According to r2SCAN+SOC, OsSi2 [P4/mmm] has a DOS near E<sub>F</sub> (about ±0.2 eV) of 0.191 states/eV per atom. At the DFT (r2SCAN) level, CdZr<sub>3</sub>N (cadmium zirconium nitride) [Pmmm, orthorhombic] shows a DOS near E<sub>F</sub> (about ±0.2 eV) of 0.568 states/eV per atom, an isotropically averaged Drude plasma energy of 3.342 eV and a mean ρ<sub>0</sub> × λ over crystal directions of 18.18 10⁻¹⁶ Ω m². At the HSEsol level, cubic ReO<sub>3</sub> (under 12 GPa pressure) shows a DOS near E<sub>F</sub> (about ±0.2 eV) of 0.169 states/eV per atom and an average Fermi velocity of 11.08 10⁵ m/s. At the DFT (r2SCAN) level, LaZn3 [P63/mmc] (on the lattice of LaAl3) shows a DOS near E<sub>F</sub> (about ±0.2 eV) of 0.802 states/eV per atom. According to rMS-RPBEl, La<sub>2</sub>PtRhP<sub>2</sub> (lanthanum platinum rhodium phosphide) [P-6m2, hexagonal] has a DOS near E<sub>F</sub> (about ±0.2 eV) of 0.326 states/eV per atom. At the DFT (PBEsol) level, Ti<sub>3</sub>Ir<sub>2</sub>NiGa<sub>3</sub> intermetallic [P-62m, hexagonal] shows a DOS near E<sub>F</sub> (about ±0.2 eV) of 0.372 states/eV per atom, a G<sub>VRH</sub> of 93.29 GPa, an E<sub>VRH</sub> of 240.5 GPa, a c<sub>11</sub> of 325.1 GPa, a c<sub>12</sub> of 143.6 GPa and a c<sub>13</sub> of 127.6 GPa. According to DFT (LDA), ScTi<sub>2</sub>InC (scandium titanium indium carbide) [P4/mmm, tetragonal] has a DOS near E<sub>F</sub> (about ±0.2 eV) of 0.651 states/eV per atom. According to AM05, MgCdRh2N2 [P4/mmm] has a DOS near E<sub>F</sub> (about ±0.2 eV) of 0.489 states/eV per atom.